Calculations on the gas-phase dissociative ionization e⁻ + Mo(O)Me → MoMe⁺ + O + 2 e⁻ with PBE0-D3(BJ)//ωB97X-D3(BJ) (remark: not checked against measurements) yield a reaction threshold energy from thermochemistry at 0 K of 13.15 eV. Calculations on the gas-phase dissociative ionization e⁻ + GeEt4 → GeEt3⁺ + C2H5 + 2 e⁻ with r²SCAN-D4//ωB97X-D3(BJ) (remark: not checked against measurements) yield a reaction threshold energy from thermochemistry at 0 K of 9.08 eV. With B2GP-PLYP-D3(BJ)//ωB97X-D3(BJ), we obtain for the gas-phase dissociative ionization e⁻ + Mo(EtCp)2H2 → Mo(EtCp)2H + H⁺ + 2 e⁻ (remark: not checked against measurements) a reaction threshold energy from thermochemistry at 0 K of 16.47 eV. With CCSD(T)//ωB97X-D3(BJ), we obtain for the process e⁻ + Pt(OH)2 → Pt(OH)⁻ + OH (DEA, gas phase) (remark: not checked against measurements; a ground state's spin is unsure) a reaction threshold energy from thermochemistry at 0 K of 1.50 eV. Calculations on the gas-phase dissociative ionization e⁻ + GeEtCl2 → GeCl2⁺ + C2H5 + 2 e⁻ with ωB97M-V//ωB97X-D3(BJ) (remark: not checked against measurements) yield a reaction threshold energy from thermochemistry at 0 K of 11.24 eV. Calculations on the electron-induced loss of a singly charged fluorine cation from gas-phase GeF(NH2) leaving neutral Ge(NH2) and 2 free electrons with CCSD(T)//ωB97X-D3(BJ) (remark: not checked against measurements) yield a reaction threshold energy from thermochemistry at 0 K of 22.84 eV. With ωB97M-V//ωB97X-D3(BJ), we obtain for dissociative electron attachment to gas-phase SnH3(SH) yielding SnH2(SH)⁻ + H (remark: not checked against measurements) a reaction threshold energy from thermochemistry at 0 K of 0.81 eV. Calculations on the gas-phase dissociative ionization e⁻ + GaH2(AsH3) → GaH2 + AsH3⁺ + 2 e⁻ with r²SCAN-D4//ωB97X-D3(BJ) (remark: not checked against measurements) yield a reaction threshold energy from thermochemistry at 0 K of 10.16 eV. Calculations on the gas-phase dissociative electron attachment e⁻ + Ru(dmae)2 → Ru(dmae)⁻ + dmae (dmae: 2-dimethylaminoethoxo) with ωB97M-V//ωB97X-D3(BJ) (remark: not checked against measurements; a ground state's spin is unsure) yield a reaction threshold energy from thermochemistry at 0 K of 4.73 eV. With r²SCAN-D4//ωB97X-D3(BJ), we obtain for the gas-phase dissociative electron attachment e⁻ + GeH2(tBu) → GeH2⁻ + tBu (remark: not checked against measurements) a reaction threshold energy from thermochemistry at 0 K of 0.47 eV. With CCSD(T)//ωB97X-D3(BJ), we obtain for gas-phase dissociative attachment (e + SeO(OH)2 → OH⁻ + SeO(OH)) (remark: not checked against measurements) a reaction threshold energy from thermochemistry at 0 K of 1.15 eV. Calculations on the gas-phase dissociative electron attachment e⁻ + MoMeF2 → MoF2 + CH3⁻ with B2GP-PLYP-D3(BJ)//ωB97X-D3(BJ) (remark: not checked against measurements) yield a reaction threshold energy from thermochemistry at 0 K of 2.66 eV. Calculations on the gas-phase dissociative electron attachment e⁻ + GaMe2(NEt2) → GaMe(NEt2)⁻ + CH3 with PBE0-D3(BJ)//ωB97X-D3(BJ) (remark: not checked against measurements) yield a reaction threshold energy from thermochemistry at 0 K of 1.99 eV. With PBE0-D3(BJ)//ωB97X-D3(BJ), we obtain for the gas-phase dissociative electron attachment e⁻ + SnH3Et → SnH3 + C2H5⁻ (remark: not checked against measurements) a reaction threshold energy from thermochemistry at 0 K of 3.02 eV. Calculations on dissociative electron attachment to gas-phase YF3 yielding YF2⁻ + F with PBE0-D3(BJ)//ωB97X-D3(BJ) (remark: not checked against measurements) yield a reaction threshold energy from thermochemistry at 0 K of 5.42 eV. With PBE0-D3(BJ)//ωB97X-D3(BJ), we obtain for the gas-phase dissociative electron attachment e⁻ + WSF2 → WSF + F⁻ (remark: not checked against measurements) a reaction threshold energy from thermochemistry at 0 K of 2.61 eV.